Simulation summary

the aqueous cleavage of the W-O bond of WO2(OH)-OWO2OH (a cluster model of WO3) by HF2⁻, 2 further explicit waters, etchant at 1 mol/L, a path on which the metal first binds the new group by ωB97M-V/C-PCM//B3LYP-D4 (remark: this method missed its lab check; no saddle was found, so a constrained structure stands in for it; includes the metal's uptake of water; the metal may hold too few waters; forms with a further bridge, which can be much lower, were left out) => G_rel of the 3rd TS (W-O bond-breaking step, T = 25 °C, zero at isolated reactants) -104.6 kJ/mol
aqueous Si-O scission with H3PO4 as the etching species (Si(OH)2F-OSiH3 cluster for SiO2), microsolvated with 1 extra H2O, 1 mol·L⁻¹ etchant, associative (via adduct) by ωB97M-V/SMD//B3LYP-D4 (remark: this method missed its lab check; in ωB97M-V/SMD it lies below a neighboring minimum, so is no barrier from that side) => G_rel of the 3rd TS (Si-O bond-breaking step, T = 25 °C, zero at isolated reactants) 52.2 kJ/mol
Si-O bond cleavage in Si(C(CH3)3)(OH)2-OSiH3 by HF plus H3O⁺ in aqueous solution (low-k film or silane monolayer cluster model), 3 more waters included explicitly, 1 mol dm⁻³ etchant with its components already associated, proceeds associatively by PBE0-D3(BJ)/SMD//B3LYP-D4 (remark: this method missed its lab check; in ωB97M-V/SMD it lies below a neighboring minimum, so is no barrier from that side) => TS3 free energy referenced to the free reactants (H transfer, 25 °C) 61.7 kJ/mol, G(TS4) − G(separated reactants) for Si-O cleavage at 25 °C 59.2 kJ/mol
aqueous Ga-As scission with HF as the etching species (Ga(OH)2(H2O)-AsH2 cluster for GaAs), 1 additional explicit water molecule(s), 1 M etchant, pathway starting with coordination of the new group to the metal by ωB97M-V/SMD//B3LYP-D4 (remark: this method missed its lab check; in ωB97M-V/SMD it lies below a neighboring minimum, so is no barrier from that side; includes the metal's uptake of water; the metal may hold too few waters) => G_rel of the 3rd TS (Ga-As bond-breaking step, T = 25 °C, zero at isolated reactants) -4.8 kJ/mol
aqueous cleavage of the Si-H bond of Si-H at a corner of a ten-atom cage cut from silicon and capped with H, as on a (111) face (a cluster model of silicon) by OH⁻ with N(CH3)4⁺, 3 more waters included explicitly, 1 mol dm⁻³ etchant with its components already associated, proceeds associatively by LC-ωPBE-D3(BJ)/SMD//B3LYP-D4 (remark: this method missed its lab check; in ωB97M-V/SMD it lies below a neighboring minimum, so is no barrier from that side) => TS3 free energy referenced to the free reactants (H transfer, 25 °C) 55.8 kJ/mol
wet-etch reaction in which aqueous OH⁻ breaks the Si-Si bond of silicon modeled as a Si(SiH3)F2-SiH3 cluster, no further explicit solvent waters, etchant at 1 M, associative pathway by DLPNO-CCSD(T)/CBS//B3LYP-D4 plus ωB97M-V/SMD solvation (remark: this method missed its lab check; in ωB97M-V/SMD it lies below a neighboring minimum, so is no barrier from that side; with so few waters the separated reactants lie too high, so the etchant seems too reactive) => TS3 free energy referenced to the free reactants (H transfer, 25 °C) -83.5 kJ/mol
Ge–Si bond oxidation by aqueous H2O2/NH3 in the Ge(SiH3)(OH)2-SiH3 cluster model of SiGe, stepwise oxidation by 1 molar preassociated etchant with 3 added explicit waters by ωB97M-V/C-PCM//B3LYP-D4 (remark: this method missed its lab check) => Gibbs energy of the third transition state relative to the separated reactants (Ge-O forms, O-O breaks and H transfer, 25 °C) 45.3 kJ/mol
H3PO4-assisted attack of water on SiF3-OGa(OH)2(H2O) (a cluster representing gallium silicate) that breaks the Si–O bond in aqueous solution, explicit solvation by 3 further H2O, 1 mol dm⁻³ etchant, by an associative mechanism by r2SCAN-D4/SMD//B3LYP-D4 (remark: this method missed its lab check; the vibrations don't confirm a saddle; includes the metal's uptake of water; the metal may hold too few waters; forms with a further bridge, which can be much lower, were left out) => TS3 free energy vs. free reactants (H transfer with Si-O bond rupture, 25 °C) -4.2 kJ/mol
breaking of the Nb-O bond in a cluster model of Nb2O5, NbO(OH)2-ONbO(OH)2, on reaction with HF2⁻ in the aqueous phase, microsolvated by 3 extra waters, 1 mol/L etchant, metal binds the entering ligand first by ωB97M-V/SMD//B3LYP-D4 (remark: this method missed its lab check; no saddle was found, so a constrained structure stands in for it; includes the metal's uptake of water; the metal may hold too few waters; forms with a further bridge, which can be much lower, were left out) => G_rel of the 3rd TS (Nb-O bond-breaking step, T = 25 °C, zero at isolated reactants) -55.5 kJ/mol
the aqueous oxidation of the Ga-Sb bond of Ga(OH)2(H2O)-SbH2 (a cluster model of GaSb) by Br2, 3 further explicit waters, etchant at 1 mol/L, multistep oxidation by ωB97M-V/C-PCM//B3LYP-D4 (remark: this method missed its lab check; in ωB97M-V/SMD it lies below a neighboring minimum, so is no barrier from that side; includes the metal's uptake of water; the metal may hold too few waters) => G_rel of the 3rd TS (Ga-Sb bond-breaking step, T = 25 °C, zero at isolated reactants) -190.3 kJ/mol
the aqueous cleavage of the In-P bond of In(OH)2(H2O)-PH2 (a cluster model of InP) by HBr, 3 further explicit waters, etchant at 1 mol/L, its parts already together, a path on which the metal first binds the new group by LC-ωPBE-D3(BJ)/SMD//B3LYP-D4 (remark: this method missed its lab check; in ωB97M-V/SMD it lies below a neighboring minimum, so is no barrier from that side; includes the metal's uptake of water; the metal may hold too few waters) => G_rel of the 3rd TS (In-P bond-breaking step, T = 25 °C, zero at isolated reactants) -36.7 kJ/mol